Computed values

Crystal & Space group & System & Theory & Remark & Result \\
\hline
Ta & Im-3m & Cu on Ta's site & LAK + defect scattering theory & - & residual resistivity increase per at.% of defects, dilute limit 5.15 μΩ cm per at.% \\
hole-induced peroxide defect in amorphous InGaZnO4 (self-trapped holes, net charge +2) & - & on atoms within a few Å of an O site at the top of the valence band, originally bonded to Zn at 1.87 Å, Zn at 1.90 Å, In at 2.06 Å, Fermi level at the conduction band minimum, against the perfect film & HSE06 (relaxed in HSE06) & a learned potential made the glass; not checked against measurements, and a related check on crystals missed; one site in one model & ΔEf (charge +2) 3.90 eV \\